Calculated properties

Y3Ag in #62; r²SCAN+rVV10; theoretical density: 5.43 g cm⁻³; energy relative to competing phases: 35 meV/atom; atomisation energy per atom: 4.18 eV/atom; N(EF): 0.60 per eV per atom
BiOS in Cmce; r²SCAN+rVV10; theoretical density: 7.86 g cm⁻³; energy relative to competing phases: 115 meV/atom; atomisation energy per atom: 3.71 eV/atom